Crystal  Space group  Case  Theory  Remark  Result
elementary step AlCl3(ads) + CuCl(ads) → AlCl4(ads) + Cu(ads) on η2-CuAl(001) (Al/Cu termination, axes b < c < a)  -  -  rev-vdW-DF2  this method missed its lab check; only an estimate, as no saddle converged; further bonds break past the saddle  transition-state energy relative to the separately adsorbed reactants 0.59 eV
clean Co(0001)  -  C atom (bonded to N and 2 C) of intact adsorbed benzotriazole, coverage 1.19 per nm²  r²SCAN on r²SCAN+rVV10 geometries  -  Bader atomic charge q(C) in the electronic ground state 0.41 e; Bader charge of C with the core hole (hole charge included) -0.81 e; number of electrons gained by the adsorbate on core-hole formation from Bader analysis, which overestimates the charge transfer 0.87
reaction in water in which H2O2 oxidizes the Si–H bond of Si(SiH3)3–H (a molecular model of silicon)  -  4 further explicit waters, etchant at 1 mol/L, multistep oxidation  ωB97M-V/SMD//B3LYP-D4  this method missed its lab check  electronic part (gas phase) of the Gibbs activation barrier at 25 °C 101.9 kJ/mol; solvation part of ΔG_act (continuum model, T = 25 °C) -2.7 kJ/mol; ZPE part of the Gibbs barrier (25 °C) -4.3 kJ/mol; ΔH_therm contribution to ΔG‡(25 °C) 1.1 kJ/mol; activation entropy term −TΔS‡ at 25 °C 49.8 kJ/mol
the reaction Rh(C2H4)2(acac)(g) + 47/4 O2(g) → Rh(s) + 9 CO2(g) + 15/2 H2O(g)  -  acac: acetylacetonate  ωB97M-V with measured sublimation enthalpies  this method missed its lab check  ΔHr at 298 K -51.95 eV
the aqueous cleavage of the Ge-Ge bond of GeH2(OH)-GeH3 (a cluster model of germanium) by OH⁻ with N(CH3)4⁺  -  3 further explicit waters, etchant at 1 mol/L, its parts already together, associative path  r²SCAN-D4/SMD//B3LYP-D4  this method missed its lab check  complexation free energy at 25 °C (reactant complex minus separated reactants) 0.9 kJ/mol; Gibbs free energy of the first transition state (Ge-O bond formation and H transfer) relative to the separated reactants at 25 °C 31.1 kJ/mol; G_rel of the 1st intermediate (adduct, T = 25 °C, referenced to separated reactants) 23.4 kJ/mol; G(TS2) − G(separated reactants) for the Ge–Ge bond-breaking step at 25 °C 64.4 kJ/mol; ΔG(separated reactants → Int2) at 25 °C, with the bond cleaved and a new substituent on the central atom 47.2 kJ/mol; ΔG(separated reactants → H-transfer TS3) at 25 °C 56.5 kJ/mol
hexagonal lanthanum(III) oxide  P-3m1  substitutional nitrogen on the oxygen site paired with substitutional nitrogen on the oxygen site, charge -1, spin 1/2, on the O site with 6 La at a mean 2.73 Å and the O site with 4 La at a mean 2.39 Å, about Cs symmetry, nucleus: La with 6 O at 2.37 to 2.86 Å and 1 N at 2.39 Å, 5.08 Å from the atom with the most spin  DD-PBE0 on HSE06 geometries  this charge is never the stable one; the isotropic part lacks core polarization  ¹³⁹La isotropic hyperfine coupling constant 22.6 MHz; ¹³⁹La dipolar hyperfine term A_dip (A∥ = A_iso + 2A_dip) 1.76 MHz
O + Zn(C2H5)2 → OH + Zn(CH3CH)(C2H5) (abstraction, gas phase)  -  -  ωB97X-D3(BJ)  -  Zn Hirshfeld charge (first product) 0.45 e; length of the newly formed O–H bond in the second product 0.98 Å; Mayer bond order (MBO) of the newly formed O–H bond in the second product 0.99; Hirshfeld charge on O in the second product -0.17 e
Hf/N-terminated HfN(100) with adsorbed CH3Cl  -  -  rev-vdW-DF2  this method missed its lab check  adsorption energy E_ads (negative = bound) -0.57 eV; formation energy referenced to gas-phase CH4, HCl and H2 0.27 eV
amorphous In-Ga-Zn oxide (In:Ga:Zn = 1:4:1)  -  Ga atom (bonded to 4 O at 1.82 to 1.89 Å) (the higher in coupling of 2 such), defect-free, quenched sample 6  DFT (r2SCAN)  such values missed their lab check; a learned potential made the glass  ⁷¹Ga quadrupolar coupling constant C_Q -16.7 MHz; electric-field-gradient (EFG) asymmetry η 0.61
elementary step SiH4(ads) → SiH3(ads) + H(ads) on CsCl-structured RuSi(110) terminated by both Ru and Si, at PF3 precoverage of 3.1 nm⁻²  -  0.97 nm² cell  rev-vdW-DF2  -  length of the breaking Si-H bond in the transition state 3.23 Å; TS imaginary mode frequency with a frozen slab (absolute value) 449 cm⁻¹; Q_ads^TS (Bader, net) -0.15 e; ZPE difference between transition state and initial state -0.07 eV
(2×2)-O/Ru(0001) (0.25 ML, hcp hollow)  -  surface Ru atom (bonded to 9 Ru, and to O of the adsorbate; 1.1 Å below the adsorbate-free surface's top heavy atom; one of 2 alike) beside intact adsorbed Hf(OtBu)4, coverage 0.57 per nm²  r²SCAN on r²SCAN+rVV10 geometries  a bond of the surface opens  Bader atomic charge q(Ru) in the electronic ground state 0.16 e; Bader charge of Ru with the core hole (hole charge included) -0.13 e; spread of the Ru 3d5/2 initial-state shifts across like atoms (highest minus lowest) 0.09 eV
amorphous In-Ga-Zn oxide (In:Ga:Zn = 2:3:1)  -  O atom (bonded to 3 Ga at 1.85 to 2.00 Å), defect-free, quenched sample 6  HSE06 on r²SCAN geometries  such values missed their lab check; a learned potential made the glass  ¹⁷O quadrupolar coupling constant C_Q 6.01 MHz